Crystal, Method, Remark, log₁₀ of the rate coefficient in cm³ molecule⁻¹ s⁻¹ at 100 °C in the high-pressure limit, log₁₀ of the rate coefficient in cm³ molecule⁻¹ s⁻¹ at 200 °C in the high-pressure limit, log₁₀ of the rate coefficient in cm³ molecule⁻¹ s⁻¹ at 300 °C in the high-pressure limit, log₁₀ of the rate coefficient in cm³ molecule⁻¹ s⁻¹ at 400 °C in the high-pressure limit
the gas-phase ligand exchange MoH2Cp2 + SiH3N(CH3)2 → MoH(N(CH3)2)Cp2 + SiH4, transition-state theory with Eckart tunneling on ωB97M-V//ωB97X-D3(BJ), "not checked against measurements; part of the path wasn't followed, so the barrier may be higher", -50.0, -42.9, -38.2, -34.9